Computed values

| formula | symmetry | case | functional | remark | average outward displacement of the defect's nearest neighbors [Å] | maximum host-atom displacement [Å] |
|---|---|---|---|---|---|---|
| ScHf3Al8 | P3m1 | neutral Al vacancy (site 3 of 4), 36 atoms per supercell | DFT (r2SCAN) | - | -0.145 | 0.242 |
| La2Al2Ge | Cmcm | neutral La vacancy (12-fold site), 30 atoms per supercell | DFT (r2SCAN) | - | -0.066 | 0.571 |
| In3AlP2As2 | P3m1 | neutral P-on-Al antisite defect, 32 atoms per supercell | DFT (r2SCAN) | - | 0.033 | 0.134 |
| KAgC2 | P4/mmm | neutral Ag vacancy, 32 atoms per supercell | DFT (r2SCAN) | - | -0.020 | 0.120 |
| Nb2Pt9Au | P4/mmm | neutral Nb vacancy, 24-atom cell | DFT (r2SCAN) | - | -0.016 | 0.125 |
| CrCo3 | P63/mmc | neutral Co vacancy, 24-atom cell | DFT-PBEsol | doubtful | -0.027 | 0.066 |
| VW3 | Fm-3m | neutral W vacancy (next to 8 W), 32-atom cell | DFT (r2SCAN) | - | -0.063 | 0.063 |
| CsPbF3 | R3c | neutral F vacancy, 30-atom cell | DFT (r2SCAN) | - | -0.267 | 0.662 |
| La2Y2Sc2O9 | Cm | neutral O vacancy (site 6 of 9), 30-atom cell | DFT (r2SCAN) | - | 0.093 | 0.221 |
| YCu6Ga6 | C2/m | neutral Cu vacancy (site 2 of 2), 26 atoms per supercell | DFT (r2SCAN) | - | -0.059 | 0.108 |
| Sc2GeSe4 | R3m | neutral Ge-on-Se antisite defect (site 2 of 4), 28 atoms per supercell | r²SCAN+rVV10 | - | 0.010 | 0.071 |
| Fe4PtPd3 | Pmma | neutral Pt-on-Pd antisite (site 3 of 3), 32-atom cell | DFT (r2SCAN) | - | -0.003 | 0.038 |